The (100) face of Zr2HfCa3N6 (#12) (14.1 Å film) was studied in vdW-DF3-opt2, where its VBM depth below vacuum equals 3.60 eV.
Within MACE-MPA-0 (machine-learned potential), a titanium-on-neptunium substitution (Ti_Np) in rock-salt neptunium nitride (1 in 16) is found to have a ΔE_sub of -0.56 eV.
O substituting for N in Zr2TiMo3N6 (P312) (1 in 18) was studied in PBEsol, where its near-Fermi-level density of states (DOS, window half-width ≈ 0.4 eV) equals 0.343 states/eV per atom.
A neutral In vacancy (site 4 of 4) in CaLa2In9 (P4/mmm) (24-atom cell) was studied in r2SCAN, where its near-Fermi-level density of states (DOS, window half-width ≈ 0.4 eV) equals 0.500 states/eV per atom.
The (11-20) face of CrCsSe2 (#166) (9.6 Å film) was studied in HISS (remark: doubtful: it includes the strain energy of another functional's geometry), where its γ_surf equals 0.39 J m⁻².
Within PBEsol, PdCo6Fe (#156) is found to have a bulk modulus B of 222 GPa.
Within PBEsol, PtSc6P2Se3 (#2) is found to have a near-Fermi-level density of states (DOS, window half-width ≈ 0.4 eV) of 0.471 states/eV per atom.
Within PBEsol+DMFT, AlCu2Pt4Ru (#123) is found to have a long-time d-shell moment in the paramagnet (maximum over sites) of 0.688 μB and a maximum equal-time d-shell moment of 1.660 μB.
An indium-on-germanium substitution (In_Ge) in Ti4GeN3 (#194) (25% In) was studied in optB86b-vdW, where its near-Fermi-level density of states (DOS, window half-width ≈ 0.4 eV) equals 0.440 states/eV per atom.
ordered Ba0.5Sr1.5SnO4 (#38) was studied in r2SCAN, where its cell volume per atom equals 15.3 Å3/atom.
Within optB88-vdW, Bi2RuNaO6 (#146) is found to have a near-Fermi-level density of states (DOS, window half-width ≈ 0.4 eV) of 0.512 states/eV per atom.
Within HSE06, Be substituting for Si in α-cristobalite SiO2 (P41212) (1 in 8) is found to have a cell length a of 5.107 angstrom, a length of lattice vector c of 6.854 angstrom, a mean distance between the dopant and its 4 nearest neighbours of 1.578 angstrom and a lattice volume change on a per-atom basis of -1.672 %.
Cd substituting for Li in LiIO3 (P3) (1 in 6) was studied in WC (remark: doubtful: the moment doesn't fit the electron count, so bands are partly filled on this k-mesh), where its total magnetization of the cell equals 0.834 μB and its maximum spin magnetic moment on a single atom equals 0.035 μB.
Within HSE06, a (110)-cut slab of Co2TiSc (about 8 Å thick, with Lu for the outermost Sc) is found to have a work function Φ of 3.78 eV.
Sn3Y5 (#193) was studied in r2SCAN, where its cell length a equals 8.957 angstrom and its length of lattice vector c equals 6.593 angstrom. Experimentally, it has a = 8.902, c = 6.536 Å (precipitate in Ti alloy).
The (11-20) face of mitrofanovite Pt3Te4 (#166) (10.0 Å film) was studied in r2SCAN, where its work function Φ equals 4.87 eV.
Within PBEsol, a titanium-on-yttrium substitution (Ti_Y) in ScYO4 (#8) (25% Ti) is found to have a total magnetization of the cell of 1 μB and a maximum spin magnetic moment on a single atom of 0.206 μB.
Within r2SCAN, P substituting for O (site 3 of 3) in Y3BiO3 (P-1) (1 in 12) is found to have a ΔE_sub of 4.01 eV.
Within r2SCAN, the (010) face of ordered Hf0.5Zr1.5N (#38) (3.8 Å film) is found to have a work function Φ of 3.50 eV.
The (010) face of NiPdGe2 (#11) (5.3 Å film) was studied in r2SCAN, where its near-Fermi-level density of states (DOS, window half-width ≈ 0.2 eV) equals 0.398 states/eV per atom.
Within PET-OMat-S (machine-learned potential), InRuZr (#63) is found to have a cell volume per atom of 19.3 Å3/atom.
A zinc-on-germanium substitution (Zn_Ge) in Ti3Ge (#223) (1 in 8) was studied in PET-OMAD-S (machine-learned potential), where its ΔE_sub equals 1.44 eV.
A neutral hafnium vacancy (V_Hf) (site 2 of 2) in Hf3Si (#139) (36-atom cell) was studied in r2SCAN, where its near-Fermi-level density of states (DOS, window half-width ≈ 0.4 eV) equals 0.764 states/eV per atom.
The (100) face of ZnCd2Te3 (#5) (6.7 Å film) was studied in GAM, where its VBM depth below vacuum equals 5.19 eV.
Within vdW-DF2, Ga2Al2InAu3Ca2 (#24) is found to have a near-Fermi-level density of states (DOS, window half-width ≈ 0.4 eV) of 0.412 states/eV per atom.
Within MACE-MPA-0 (machine-learned potential), Al2AgNa3B2S8 (#5) is found to have a formation energy from the elements of -0.83 eV atom⁻¹.
Within HSE06, the (010) face of Ag2GeTe3 (#36) (11.4 Å film) is found to have a calculated band gap of 1.07 eV. In experiments on bulk Ag2GeTe3 (phase not stated), the band gap is 0.25 eV (electrical).
A neutral barium vacancy (V_Ba) in Mg3CaBa2 (#123) (24-atom cell) was studied in PBEsol+D3(BJ), where its near-Fermi-level density of states (DOS, window half-width ≈ 0.4 eV) equals 0.980 states/eV per atom.
An iodine-on-tellurium substitution (I_Te) in HfSTe (#164) (1 in 8) was studied in r2SCAN (remark: doubtful: it includes the strain energy of another functional's geometry), where its ΔE_sub equals -0.09 eV.
The (100) surface of Sn2HgBi2 (P-1) (13.2 Å film) was studied in PBEsol, where its average nearest-neighbor distance ⟨dNN⟩ equals 3.035 angstrom, its film thickness t from the outermost nuclear positions equals 12.37 angstrom and its shortest nearest-neighbor distance equals 2.991 angstrom.
The (100) face of NiPt2Mg (#139) (7.8 Å film) was studied in r²SCAN+rVV10, where its magnetic moment equals 0.32 μB/atom.
Within PBEsol, a gallium-on-indium substitution (Ga_In) in CuAu-ordered copper indium sulfide (1 in 8) is found to have a ΔE_sub of -0.35 eV.